Calculated properties

* bare m-HfO₂(-111) surface, surface O atom (bonded to H and 2 Hf; 0.1 Å above the adsorbate-free surface's top heavy atom) beside reacted acetic acid (split into C2H3O2 (on Hf) and H (on O)), surface coverage 0.76 nm⁻²: HSE06 ΔSCF on r2SCAN+rVV10 geometries (remark: its lab check passed, but had no case like this; other products may be lower) O 1s binding energy (referenced to the vacuum level of the adsorbate-free surface, calibrated to one measured line) 537.24 eV, ΔBE(O 1s) vs. the substrate peak 1.75 eV
* silanol-terminated SiO₂ (α-cristobalite, (101) face) with 4.9 single ≡Si–OH sites per nm², surface O atom (bonded to H and Si, and to Zr of the adsorbate; 0.1 Å above the adsorbate-free surface's top heavy atom) beside the adsorbed product of the step O-H* + Zr(NEtMe)4 → O-Zr(NEtMe)3* + HNEtMe, surface coverage 0.61 nm⁻²: PBEsol ΔSCF on r2SCAN+rVV10 geometries (remark: its lab check passed, but had no case like this; the product may have lower forms) O 1s binding energy (referenced to the vacuum level of the adsorbate-free surface, calibrated to one measured line) 538.82 eV, ΔBE(O 1s) vs. the substrate peak 0.87 eV
* amorphous Al2O3 with 7.2 F per nm², O atom (bonded to C, and to Al of the surface) of intact adsorbed acetic acid, coverage 0.90 per nm²: r2SCAN ΔSCF on r2SCAN+rVV10 geometries (remark: its lab check passed, but had no case like this; one small patch, and a learned potential made the glass; the surface is metastable, as it has a lower form) O 1s binding energy (referenced to the vacuum level of the adsorbate-free surface, calibrated to one measured line) 540.08 eV, ΔBE(O 1s) vs. the substrate peak 2.36 eV, initial-state component of the O 1s binding energy shift with respect to the substrate line 1.53 eV, final-state contribution to the O 1s core-level shift relative to the substrate peak 0.83 eV